Computed values

rVV10 predicts that zinc-blende CuI (110) (12.6 Å film) has an ionization potential of 4.76 eV. When CuI (F-43m) is measured, the ionisation energy is 6 eV (photoemission threshold). HSE06 predicts that the (100) surface of CdZn2SeTe2 (I-4m2) (8.6 Å film) has an ionization potential of 5.73 eV.